{"compound": "Li-La-Sn compound LiLaSn2", "space_group": "Cmcm, no. 63", "system": "lutetium substitutional on lanthanum (LuLa), 25% Lu doping", "method": "DFT-r2SCAN", "remark": "doubtful: the cells may differ in a second way, such as a distortion that only some of them made, so their differences needn't come from the stated change", "density of states within about 0.4 eV of the Fermi level [states/eV per atom]": 0.260}
{"compound": "LiC2HO2(010) surface", "space_group": "P-1, no. 2", "system": "14.1 Å thin film", "method": "HSE06@PBE", "calculated band gap [eV]": 4.49}
{"compound": "Ta-Mo compound Ta3Mo", "space_group": "P-1, no. 2", "system": "neutral vacant tantalum site (VTa) (site 3 of 3), simulation box of 32 atoms", "method": "DFT-PBEsol", "density of states within about 0.4 eV of the Fermi level [states/eV per atom]": 1.010}
{"compound": "Ba2Pt6SiAs", "space_group": "R-3m", "system": "(11-20) surface, 13.4 Å film", "method": "MACE-MPA-0 (machine-learned potential)", "surface energy [J/m²]": 0.90}
{"compound": "Au", "system": "substitutional scandium (ScAu), 1 out of 27", "method": "AM05", "density of states within about 0.4 eV of the Fermi level [states/eV per atom]": 0.343}
{"compound": "In3Al2GaP3Sb3", "space_group": "Pmm2, no. 25", "method": "DFT-r2SCAN", "mean electron mass [electron masses]": 0.09}
{"compound": "palladium gallium fluoride (PdGaF6)", "space_group": "P-1, no. 2", "system": "(010)-oriented surface, 11.2 Å thin film", "method": "DFT-r2SCAN", "work function [eV]": 9.11}
{"compound": "Sc3AlN4", "space_group": "Pmmn", "system": "(010) surface, 11.1 Å film", "method": "DFT-r2SCAN", "surface energy [J/m²]": 1.23}
{"compound": "strontium niobium nitride (Sr2NbN3)", "space_group": "C2/c, no. 15", "system": "(001)-oriented surface, 18.7 Å thin film", "method": "DFT-r2SCAN", "surface energy [J/m²]": 0.97}
{"compound": "CdPb5Se3Te3", "space_group": "Pmm2, no. 25", "method": "DFT-HSE06", "calculated widest gap near the Fermi level [eV]": 0.873, "calculated gap between filled and empty levels [eV]": 0.873}
{"compound": "Sb2CrS6", "space_group": "P-1, no. 2", "system": "phosphorus substitutional on sulfur (PS) (next to 1 Cr and 2 Sb), 1 out of 24", "method": "rVV10", "density of states within about 0.4 eV of the Fermi level [states/eV per atom]": 0.329, "net spin moment of the cell [μB]": 9.329, "largest spin moment on one atom [μB]": 2.513}
{"compound": "cadmium magnesium zinc oxide (CdMgZnO3)", "space_group": "Cmc21, no. 36", "method": "DFT-PBEsol", "mean electron mass [electron masses]": 0.20}
{"compound": "Tl2LaAcTeSe3", "space_group": "Pm, no. 6", "method": "DFT-HSE06", "bulk modulus [GPa]": 31}
{"compound": "strontium zirconium titanium oxide (Sr2ZrTiO6)", "space_group": "C2/m, no. 12", "system": "neutral vacant strontium site (VSr), 30-atom supercell, elemental reference states", "method": "DFT-PBEsol", "defect formation energy [eV]": 8.89}
{"compound": "La-Pt-Au compound La4Pt3Au", "space_group": "Pmm2, no. 25", "system": "neutral gold on the lanthanum site (AuLa) (next to 7 Pt), simulation box of 32 atoms", "method": "DFT-PBEsol", "density of states within about 0.4 eV of the Fermi level [states/eV per atom]": 0.701}
{"compound": "silver copper tin selenide (Ag2CuSnSe4)", "space_group": "I-4, no. 82", "method": "MACE-MPA-0 (machine-learned potential)", "bulk modulus [GPa]": 45}